Calculated properties

compound & space group & system & functional & remark & result \\
\hline
c-[C(CHCH₃)CHCHCHCHCH]* + O* → c-[C(CHCH₂)CHCHCHCHCH]* + OH* on Mo(321) & - & - & harmonic transition-state theory on optB88-vdW//rev-vdW-DF2 & the same calculation in rev-vdW-DF2 missed its lab check on barriers & log10 k_fwd (s⁻¹ per site, unit coverages) at 200 °C -0.5; log10 k_fwd (s⁻¹ per site, unit coverages) at 300 °C 1.8; log10 k_fwd (s⁻¹ per site, unit coverages) at 400 °C 3.4; log10 of the reverse rate coefficient in s⁻¹ per surface site at 300 °C, for unit coverages of the reacting species 5.0 \\
oxidative addition (OA) saddle point of the gas-phase reaction PtCl₂(CO) + NH₃ → PtH(NH₂)Cl₂(CO) & - & singlet pathway & ωB97X-D3(BJ) & - & bond-breaking N···H distance 1.86 Å; Mayer bond index of the breaking N···H bond 0.26; length of the forming Pt–N bond 1.95 Å; Mayer bond order (MBO) of the Pt–N bond being formed 0.83; length of the forming Pt–H bond 1.55 Å; Mayer bond order (MBO) of the Pt–H bond being formed 0.77 \\
bare W(110) & - & S atom (in FS; bonded to F, and to 3 W of the surface) of reacted SF6 (split into FS (on W) and 5 × F (on W)), coverage 0.88 per nm² & PBEsol ΔSCF on r²SCAN+rVV10 geometries & its lab check passed, but had no case like this; other products may be lower & Fermi-referenced S 2p3/2 XPS binding energy calibrated to a single measured peak 162.82 eV \\
hexagonal AlN & P6₃mc & struck N lattice atom, wurtzite-type, 192-atom supercell at 0 K, one trajectory with recoil energy 22.6 eV, recoil atom 4-fold coordinated by Al, moving away from one bonding partner ~3° off their bond axis, 68° from head-on with a bonding partner, polar angle 106° from c, N atom 4.1 Å along the launch line and 1.4 Å off it & r²SCAN molecular dynamics & - & number of surviving Al vacancies 0.00; number of surviving N vacancies 1; final count of defect atoms (interstitials + shifted atoms + antisites) 2; number of replacement atoms (excluding antisites) 0.00; final displacement of the primary knock-on atom 4.7 Å \\
La-doped rutile TiO₂ with 1 La replacing Ti and 1 interstitial H per 16 formula units & - & lowest-energy configuration found, relaxed to zero stress, space group P1, parent rutile axes with a ≤ b & r²SCAN+rVV10 & this method missed its lab check; the rutile cell is partly reconstructed; the rutile cell can't hold a distortion that may lower it; the cell is polar, so this may be a frozen ferroelectric's response; undoped rutile TiO2 comes out much too soft & soft-mode frequency ω_s in the a direction 111 1/cm; frequency of the soft mode polarized along b 49 1/cm; wavenumber of the soft transverse optical phonon polarised along c 68 1/cm; ratio of the soft-mode dielectric strength to the ionic permittivity along a 0.18; b-axis soft-mode contribution normalized to the b-axis ionic dielectric constant 0.30; soft-mode fraction of the ionic dielectric constant along c 0.23 \\
gaseous CoH(SiHCl2)(CO)3 & - & - & ωB97X-D3(BJ) & - & electric dipole moment 2.93 D \\
intermediate in the aqueous cleavage of the Si-C bond of Si(OH)3-CH3 (a cluster model of a low-k organosilicate) by acid hydrolysis with H3O⁺ & - & 3 further explicit waters, etchant at 1 mol/L, dissociative path; at this point: with the bond broken and nothing in its place & ωB97M-V/SMD//B3LYP-D4 & - & Wiberg bond index of the Si–C bond to the leaving group 0.03; central Si atomic charge (IAO) 1.99 e; partial charge on the leaving carbon from intrinsic atomic orbital analysis -0.66 e \\
gas-phase ion-pair formation e⁻ + Rh(MeCp)(CO) → Rh(MeCp)⁻ + CO⁺ + e⁻ & - & - & B2GP-PLYP-D3(BJ)//ωB97X-D3(BJ) & not checked against measurements; a ground state's spin is unsure & thermodynamic energy threshold E_thr at 0 K 15.83 eV \\
Na interstitial in a-SiOCN with 11% H & - & charge state q = +1, arithmetic mean over cells & DFT (r2SCAN) & the glass is a bond-switching model & Q_Bader(Na) at the initial minimum of the migration path 0.92 e; initial-state total magnetic moment for migration 0 Bohr magnetons; shortest interatomic distance to Na in the initial state of migration 2.42 Å; strain energy of the glass in the initial state of migration 0.29 eV \\
cubic InPd & Pm3̄m & - & RPBE + Boltzmann transport & the same calculation in r2SCAN missed its lab check & intrinsic (phonon-limited) resistivity ρ at 295 K 19.0 μΩ·cm; intrinsic (phonon-limited) resistivity ρ at 373 K 23.8 μΩ·cm; intrinsic (phonon-limited) resistivity ρ at 673 K 40.3 μΩ·cm \\
CH₂NCH* + O* → CH₂NC* + OH* on Cu(111) & - & - & optB88-vdW//rev-vdW-DF2 & the same calculation in rev-vdW-DF2 missed its lab check & activation energy E_a (reference: reactants adsorbed separately) 0.63 eV \\
elementary step Mo(CO)₃* + * → Mo(CO)₂* + CO* on Si-terminated Mo₃Si(110) & - & - & optB88-vdW//rev-vdW-DF2 & the same calculation in rev-vdW-DF2 missed its lab check; an earlier saddle may be higher & activation energy from the adsorbed reactant 0.53 eV \\
polar orthorhombic (Pca21) Hf0.75Zr0.25O2 with uncompensated vacancies on 4.69% of the O sites & - & stress-free, one quasi-random Hf24Zr8O61 cell, uniform polarization reversal through the tetragonal structure & r²SCAN+rVV10 & this method missed its lab check; real films switch at far lower fields & intrinsic E_c from the steepest slope of the path (forward) 13.5 MV/cm; intrinsic coercive field from the maximum slope of the switching path, backward 14.1 MV/cm \\
Al₀.₈₃Sc₀.₁₇N (wurtzite), La content 2.08% of cation sites & - & cell relaxed to zero stress, single Al₃₉Sc₈LaN₄₈ SQS, all units switched together via the layered hexagonal phase & r²SCAN+rVV10 & - & mean anion displacement between the two polarization states, relative to the cations 1.149 Å; path-averaged effective charge of an anion -2.97 e \\
the reaction NH* → H* + N* on Si-terminated Mo5Si3(110) & - & - & harmonic transition-state theory on RPBE//rev-vdW-DF2 & - & log10 k_fwd (s⁻¹) at 200 °C -1.7; log10 k_fwd (s⁻¹) at 300 °C 0.9; log10 k_fwd (s⁻¹) at 400 °C 2.8; log10 of the reverse rate coefficient in s⁻¹ per surface site at 300 °C, for unit coverages of the reacting species 1.9 \\
Si0.5Ge0.5(100)-(2×1), with one Cl on each dimer atom & - & etch step Cl2(g) → Cl (held as an anion, near the surface but with no covalent bond to it) + Cl (on the site's own Si and its neighbour Ge), with the surface's Si-Ge parted (the first reaction of Cl2 near the Si-Si back bond of (*Ge)(*GeCl)(*Si)SiCl), 1.22 nm² cell & HSE06-D3(BJ)//r²SCAN+rVV10 & not checked against measurements; one random arrangement of the alloy & binding energy of the reactant on the surface before reaction (negative if bound) -0.21 eV; product energy with respect to the separated reactants -0.05 eV \\
c-BP & - & fluorine in an interstitial position, +1 charge state, 1 × 10²⁰ defects per cm³, excluding phonon scattering by free carriers & r²SCAN + T-matrix and Boltzmann transport & this method missed its lab check on dopants that give free carriers; rough, as an atom is too loosely held to be harmonic; its structure depends on the supercell's size & average phonon-defect scattering rate at 1.5 THz 0.043 ns⁻¹; average phonon-defect scattering rate at 2 THz 0.094 ns⁻¹; average phonon-defect scattering rate at 3 THz 0.57 ns⁻¹; average phonon-defect scattering rate at 4 THz 4.9 ns⁻¹; average phonon-defect scattering rate at 6 THz 34 ns⁻¹; average phonon-defect scattering rate at 8 THz 67 ns⁻¹ \\
the aqueous equilibrium [Fe(C2O4)(H2O)4]⁺ ⇌ [Fe(C2O4)(OH)(H2O)3] + H⁺ & - & ligand, in any protonation state: oxalate & ωB97M-V/C-PCM//B3LYP-D4 with no outer waters and a literature proton hydration energy & the same calculation in ωB97M-V/SMD missed its lab check & acidity constant pK_a at 25 °C -5.5 \\
the gas-phase dissociative electron attachment e⁻ + Ir(SiH3)(CO)4 → Ir(SiH3)(CO)3⁻ + CO & - & - & B2GP-PLYP-D3(BJ)//ωB97X-D3(BJ) & not checked against measurements & thermodynamic energy threshold E_thr at 0 K -0.74 eV \\
TiBr₃···SiH₃Br product complex formed by gas-phase abstraction from TiBr₄ by SiH₃ & - & doublet state & PW6B95-D3(BJ)//ωB97X-D3(BJ) & not checked against measurements & ΔH_298 with respect to the isolated reactants -136.0 kJ mol⁻¹ \\
amorphous Al₂O₃ film surface with an areal OH density of 7.2/nm² & - & reaction C6H5FN* + H* → FC6H4NH2 at a full inhibitor layer of FC6H4NH2 (bound by FC6H4NH2 + OH* → C6H5NF* + H2O; 3.6 per nm²), 1.11 nm² supercell & transition-state theory on r²SCAN+rVV10 & this method missed its lab check on layers' densities and losses; one patch of a glass that a learned potential made; the slab has a lower form & forward Arrhenius activation energy at 250 °C 0.73 eV; logarithmic forward prefactor log10(ν_f/s⁻¹) at 250 °C 12.8; log10 of the first-order rate constant of the forward reaction in s⁻¹ at 250 °C 5.8; log10(k_rev/s⁻¹) at 250 °C 7.6; Arrhenius activation energy for desorption of the gaseous product at 250 °C 1.03 eV; log10 of the prefactor of desorption of the gaseous product in s⁻¹ at 250 °C 18.4 \\
Si–N bond scission by N(CH₃)₄⁺/OH⁻ in water for the Si(NH₂)₂(OH)-NHSiH₃ cluster model of silicon nitride & - & 1 M pre-complexed etchant, +3 explicit H2O, associative route & r²SCAN-D4/SMD//B3LYP-D4 & this method missed its lab check; ωB97M-V's Si-N barriers are far below those from measured etch rates & ΔG‡ at 25 °C (maximum rise in G from the reactants or any prior minimum) 62.2 kJ mol⁻¹; log10(k_Eyring/s⁻¹) per bond at 25 °C with 1 mol/L pre-associated etchant 1.9 \\
cubic AlRh & Pm3̄m & (110) antiphase boundary, R = 1/2[11̄1], after lateral translation from the ideal configuration, normal strain ε = +3%, incl. work against the constant normal stress & DFT (r2SCAN) & this method missed its lab check & fault energy per unit area 534 mJ/m² \\
α-quartz SiO2 & P3221 & C on Si's site next to P on Si's site, in its lowest form at each charge & DFT (r2SCAN) & not checked against measurements & lowest principal value of the elastic dipole tensor for q = +1, E_F = E_VBM (positive = expansive) -9.6 eV; elastic dipole tensor, middle principal component, q = +1, E_F at VBM, positive if the defect expands the lattice -7.2 eV; most positive principal value of the elastic dipole tensor for charge state +1, Fermi level pinned at the VBM (positive for an expansive defect) 0.4 eV \\
atomic O adsorbed on bare monoclinic ZrO₂(1̄11) & - & adsorbate loading of 0.75 per nm² & r²SCAN+rVV10 & not checked against measurements & adsorption energy, defined as E(adsorbate/surface) − E(surface) − E(free adsorbate) -2.77 eV; adsorption energy referenced to half a gas-phase O₂ molecule 0.07 eV \\
gaseous SeO2F & - & name: fluorodioxoselenium & B2GP-PLYP-D3(BJ)//ωB97X-D3(BJ) & not checked against measurements & vertical ionisation energy (VIE) 12.35 eV; adiabatic IP (cation undergoes rearrangement) 10.85 eV; vertical electron affinity (VEA) 3.98 eV; VDE (anion) 4.68 eV \\
reaction Ti(CH3C(CH2)CH3)(N(CH3)2)2Cl* → Ti(N(CH3)2)2Cl* + CH3C(CH2)CH3* on Al-terminated γ-TiAl(110) & - & - & harmonic transition-state theory on r²SCAN+rVV10//rev-vdW-DF2 & the same calculation in rev-vdW-DF2 missed its lab check on barriers; the program warned about an electronic state; the slab's lower magnetic state isn't used & log10 k_fwd (s⁻¹) at 200 °C 7.3; log10 k_fwd (s⁻¹) at 300 °C 8.5; log10 k_fwd (s⁻¹) at 400 °C 9.3; log10 of the reverse rate coefficient in s⁻¹ per surface site at 300 °C, for unit coverages of the reacting species 0.2 \\
cubic AlScCu₂ & Fm3̄m & Fuchs–Sondheimer p = 0, no grain-boundary scattering, averaged over orientations & r²SCAN + a Boltzmann size-effect model & not checked against measurements; its bulk resistivity comes from a calculation that missed its lab check & 295 K resistivity of a square nanowire, 5 nm × 5 nm cross-section 39.2 μΩ·cm; 295 K resistivity of a square nanowire, 10 nm × 10 nm cross-section 26.1 μΩ·cm; 295 K resistivity of a square nanowire, 20 nm × 20 nm cross-section 19.4 μΩ·cm; 295 K resistivity of a square nanowire, 50 nm × 50 nm cross-section 15.6 μΩ·cm \\
gas-phase reaction GeFCl3 → GeFCl2 + Cl & - & - & a collision-limit estimate on ωB97M(2)//PBE0-D3(BJ) & not checked against measurements & log10(k∞,max/s⁻¹) at 200 °C -24.4; log10(k∞,max/s⁻¹) at 300 °C -17.1; log10(k∞,max/s⁻¹) at 400 °C -12.0 \\
wurtzite GaN with Ca on 8.33% of the cation sites and Ti on 8.33% of the cation sites & - & stress-free, one quasi-random Ga40Ca4Ti4N48 cell & HSE06 on r²SCAN+rVV10 geometries & this method missed its lab check & theoretical band gap (counting any defect levels) 2.98 eV \\
the gas-phase reaction Y(OSiMe3)3 → Y(OSiMe3)2 + OSiMe3 & - & - & ωB97M-V//PBE0-D3(BJ) & not checked against measurements & BDE at 298 K 540.5 kJ mol⁻¹; Gibbs free energy change of the reaction at 298 K and 1 bar 496 kJ mol⁻¹; Gibbs free energy change of the reaction at 500 K and 1 bar 463 kJ mol⁻¹; Gibbs free energy change of the reaction at 700 K and 1 bar 429 kJ mol⁻¹ \\
wurtzite Al0.67Sc0.33N with La on 16.7% of the cation sites & - & (0001) film at -3% biaxial strain, one quasi-random Al24Sc16La8N48 cell, lowest unconstrained path found for polarization reversal in 48 formula units & DFT-LDA & not checked against measurements & ferroelectric switching barrier 39.1 meV per formula unit \\